First-principles data

transition-state theory on rev-vdW-DF2//r²SCAN+rVV10 (no better than guessing on published processes) run on pristine W(110) compared with an amorphous Si3N4 surface carrying 4.3 NH2 and 4.3 NH groups per nm², initial uptake of triethylaluminium after the inhibitor (dimethylamino)trimethylsilane (100 Pa; a layer with a one-molecule gap in each cell wherever it stays), partial pressure of the precursor: 10 Pa (remark: this method missed its lab check on sticking probabilities; first steps on ideal surfaces, not a film's selectivity; one patch of a glass that a learned potential made; the slab has a lower form; this approach missed its lab check on selectivity; uptake on W(110) may be too high) finished: log10(R_W(110)/R_Si3N4) for uptake at 150 °C = 0.1, log10(R_W(110)/R_Si3N4) for uptake at 250 °C = 0.9